Calculated properties

With PW91, we obtain for hexagonal InGaO3 (P63/mmc) a frequency of the lowest Γ-point optical mode (negative values denote imaginary frequencies) of 87.19 cm-1.